Simulation summary

Within SevenNet-l3i5 (machine-learned potential), MgSnO2 (space group #105) is found to have a ΔE relative to the Imma configuration of 5.856 meV atom⁻¹.